First-principles data

## TiSi (space group Pnma), I trapped at a vacancy of Si, I next to 7 Ti and 3 Si
DFT (r2SCAN) results
shortest I-Ti distance: 2.60 Å
shortest I-Si distance: 2.72 Å
distance of I from the nearest ideal Si site (a vacated one): 0.17 Å